Computed values

When substitutional W on the Cr site in Al₃CrLa₂ [P6₃/mmc] (1 out of 6) is calculated with r²SCAN, the substitutional energy is 0.70 eV. We ran HSE06 on substitutional I on the Te site (site 2 of 2) in Pb₄Se₂SnTe₃ [C2/m] (1 out of 9) (remark: doubtful: it includes the strain energy of another functional's geometry) and found that its substitutional energy is 0.23 eV. We ran PBEsol on substitutional Ge on the As site in AsIn₃P₂ [Pmm2] (1 out of 4) and found that its substitutional energy is 1.22 eV. When substitutional Pd on the Au site in Ag₂AuSn [I4̄m2] (1 out of 8) is calculated with HSE06, the substitutional energy is -0.88 eV. We ran r2SCAN+D3(BJ) on substitutional As on the Bi site (site 2 of 2) in Bi₂SbSe₃ [P3̄m1] (1 out of 12) and found that its substitutional energy is 0.92 eV. When In substituting for Cd in Mg2CdZnTe4 [Amm2] (1 in 4) is calculated with PBEsol, the substitutional energy is 0.96 eV. We ran r²SCAN on substitutional P on the Sb site (site 1 of 2) in FrRbSb₃ [Fmmm] (1 out of 18) and found that its substitutional energy is 0.13 eV. We ran PBEsol on substitutional Cd on the In site in B₂InO₆Sr [R3̄] (1 out of 4) and found that its substitutional energy is 2.87 eV. When substitutional vanadium on the Al site (next to 9 Al and 3 Mn) in γ2-Al₈Mn₅ (1 out of 16) is calculated with r²SCAN (remark: doubtful: the cells may be in different spin or electronic states, so their differences needn't come from the stated change), the substitutional energy is -1.46 eV. When Ni substituting for As in Sc4AsTe3 [Cmmm] (1 in 4) is calculated with PBEsol, the substitutional energy is 2.42 eV. When substitutional Sb on the Te site (site 2 of 2) in MoSe₄Ta₂Te₂ [P3m1] (1 out of 8) is calculated with r2SCAN+rVV10, the substitutional energy is 1.17 eV. We ran MACE-MPA-0 (machine-learned potential) on substitutional P on the N site in IrLaNSi [P4/nmm] (1 out of 8) and found that its substitutional energy is 0.88 eV. We ran HSE06 on substitutional As on the Ti site in geikielite (magnesium titanate) [R3̄] (1 out of 8) (remark: doubtful: it includes the strain energy of another functional's geometry) and found that its substitutional energy is 7.55 eV. We ran r²SCAN on substitutional Ge on the P site (site 3 of 3) in AsIn₇P₆ [Imm2] (1 out of 12) and found that its substitutional energy is 1.65 eV. We ran PBEsol on substitutional Sn on the Ge site in wurtzite-stannite Cu₂GeHgS₄ [Pmn2₁] (1 out of 4) and found that its substitutional energy is 0.09 eV. When substitutional S on the O site (site 2 of 5) in X1-lutetium oxyorthosilicate (1 out of 20) is calculated with SevenNet-l3i5 (machine-learned potential), the substitutional energy is 3.74 eV. When substitutional Ti on the Ta site (site 2 of 4) in MoTa₇ [P2/m] (1 out of 28) is calculated with PBEsol, the substitutional energy is 0.11 eV. We ran PBEsol on substitutional In on the vanadium site in S₂Te₂VW [P6̄m2] (1 out of 4) (remark: doubtful: it includes the strain energy of another functional's geometry) and found that its substitutional energy is 2.76 eV. We ran PBEsol on substitutional Sn on the Al site in Al₂CS [P4̄m2] (1 out of 16) (remark: doubtful) and found that its substitutional energy is 1.96 eV. We ran PBEsol on substitutional Mn on the Pd site in MoSi2-type PdTi₂ (1 out of 9) (remark: doubtful) and found that its substitutional energy is 1.09 eV. When substitutional Cd on the Pt site in L12 Cu₃Pt (1 out of 8) is calculated with PBEsol, the substitutional energy is 0.44 eV. When substitutional Ga on the Zn site in Ca₂SrZn₂ [P4/mbm] (1 out of 12) is calculated with PET-OMAD-S (machine-learned potential), the substitutional energy is -0.48 eV. When Ni substituting for Al (site 1 of 6) in TaNb3Al12 [P2/m] (1 in 24) is calculated with LDA (remark: doubtful: it includes the strain energy of another functional's geometry), the substitutional energy is 1.08 eV. When substitutional Rh on the Ag site in α′-Ag₃In (1 out of 24) is calculated with PBEsol, the substitutional energy is -0.10 eV. When substitutional Fe on the Si site in CdI2-type silicon disulfide (1 out of 9) is calculated with rVV10, the substitutional energy is 0.46 eV. We ran PET-OMAD-S (machine-learned potential) on substitutional Y on the Nb site in CuAu-type IrNb (1 out of 16) and found that its substitutional energy is 0.44 eV. When substitutional Al on the Ge site (site 3 of 3) in Ca₂Ge₄NbPt₃ [C222] (1 out of 12) is calculated with HSE06, the substitutional energy is 0.74 eV. We ran PBEsol on substitutional B on the Si site (site 1 of 4) in ordered W₀.₅Mo₀.₅Si₂C₃ [P3m1] (1 out of 16) and found that its substitutional energy is 1.59 eV. When substitutional Ca on the Hf site in HfNi₂Si₂ [I4/mmm] (1 out of 5) is calculated with SevenNet-l3i5 (machine-learned potential), the substitutional energy is 0.54 eV. When substitutional Ti on the Sn site in NaCl-type tin(II) telluride (1 out of 16) is calculated with r2SCAN+rVV10, the substitutional energy is -0.11 eV. When substitutional Sn on the Al site (10-fold site) in AlLa [Cmcm] (1 out of 16) is calculated with HSE06, the substitutional energy is -0.51 eV. We ran LDA on substitutional Sb on the Si site in NpPd₂Si₂ [I4/mmm] (1 out of 10) (remark: not the ground state; doubtful: it includes the strain energy of another functional's geometry) and found that its substitutional energy is 0.95 eV.